DFT results

When Ga on In's site next to a vacancy of In in bixbyite In2O3 (Ia-3) (charge 0, spin 1/2, on the In site with 6 O at a mean 2.19 Å and the In site with 6 O at a mean 2.19 Å, about C1 symmetry, nucleus: In with 6 O at 2.13 to 2.44 Å, 3.28 Å from the atom with the most spin) is calculated with DD-PBE0 on HSE06 geometries (remark: the isotropic part lacks core polarization), the isotropic ¹¹⁵In hyperfine coupling a is -31.8 MHz and the axial ¹¹⁵In hyperfine coupling b (A∥ = a + 2b) is 0.76 MHz.

When the fluorine-fluorine pair (F_O–F_i) in InGaZnO4 (indium gallium zinc oxide) (P2/m, no. 10) (Ga and Zn ordered in rows, charge +1, spin 1/2, on the O site with 2 Ga and 2 Zn at a mean 1.99 Å, about C1 symmetry, nucleus: In with 6 O at 2.16 to 2.23 Å, 5.15 Å from the atom with the most spin) is calculated with PBEsol on HSE06 geometries (remark: the isotropic part lacks core polarization), the isotropic ¹¹⁵In hyperfine coupling a is -9.90 MHz and the axial ¹¹⁵In hyperfine coupling b (A∥ = a + 2b) is -0.15 MHz.